Calculated properties

Calculations on a single Mo adatom on the Cu(111) surface alloy with 25 at.% Zr in the outermost layer with r2SCAN+rVV10 (remark: the added element's arrangement is assumed) yield a distance to the nearest Zr atom (at the easiest hop's saddle) of 2.31 Å, a height above the clean surface's outermost atom (at the easiest hop's saddle) of 1.33 Å, a Bader charge (at the easiest hop's saddle) of -0.34 e and a magnitude of its Hirshfeld spin moment (at the easiest hop's saddle) of 0.91 μB.

Calculations on a single copper atom on the (0001) face of zirconium with PBEsol yield a distance to the nearest Zr atom (at the easiest hop's saddle) of 2.59 Å, a height above the clean surface's outermost atom (at the easiest hop's saddle) of 1.84 Å and a magnitude of its Hirshfeld spin moment (at the easiest hop's saddle) of 0.00 μB.